Computed values

YSi2TaO8 [I-4m2] by PBE => mean electron effective mass 2.03 m_e
Pb2ZrSnO6 [P4/mmm] by PBEsol => mean electron effective mass 0.28 m_e
SrAl2HfO6 [No. 155] by r²SCAN => mean electron effective mass 0.72 m_e
ScInYGaN4 [No. 10], +1.6% uniaxial strain along [100] by GLLB-SC => mean electron effective mass 0.12 m_e
rock salt silver monochloride [No. 225], at 2 GPa by GFN1-xTB (tight binding) => mean electron effective mass 0.70 m_e; vs observed: AgCl (Fm-3m) at ambient pressure: electron mass = 0.43 m_e (polaron)
InScAsCl [No. 160] by r²SCAN => mean electron effective mass 1.13 m_e
Ti2N2O [No. 36], +1% uniaxial strain along [100] by LDA+U (remark: doubtful: the k-points may have missed a band edge, or a crossing of bands) => mean electron effective mass 0.93 m_e
CsGe3P3 [No. 26] by PBEsol => mean electron effective mass 0.45 m_e